1. Al2Pt9Hf in No. 123: r2SCAN compression modulus 247 GPa